DFT results

Compound	Space group	Case	Theory	Energy of formation [eV]
2H-SiC	P63mc	neutral missing silicon atom, 36-atom cell, C-rich	PET-OMat-S (machine-learned potential)	7.1
ScTaS6	Pm	neutral Sc vacancy, 32-atom cell, from the pure elements	r2SCAN+D3(BJ)	7.2
ordered WGe0.5Si1.5	Cmmm	neutral missing silicon atom (next to 2 Ge, 3 Si and 5 W), 24-atom cell, from the pure elements	PET-MAD-S 1.6 (machine-learned potential)	1.6
ordered Sn0.125Si0.375Ge0.5	P-43m	neutral tin-on-silicon antisite defect, 32-atom cell, from the pure elements	r²SCAN	0.1